DFT results

[transition-state theory on optB88-vdW//r2SCAN+rVV10 (no better than guessing on published processes)] clean W(110) surface versus an a-SiO2 surface with 4.1 OH groups per nm², initial uptake of HfI4 after the inhibitor aniline (100 Pa; a full layer wherever it stays), precursor at 10 Pa (remark: r2SCAN+rVV10 missed its lab check on sticking probabilities; first steps on ideal surfaces, not a film's selectivity; one patch of a glass that a learned potential made; the reference surface relaxed to a lower form; the slab has a lower form; this approach missed its lab check on selectivity; uptake on W(110) may be too high): log10 of the W(110)/SiO2 uptake rate ratio at 150 °C = 0.0, log10 of the W(110)/SiO2 uptake rate ratio at 250 °C = 0.0, log10 of the W(110)/SiO2 uptake rate ratio at 350 °C = 0.0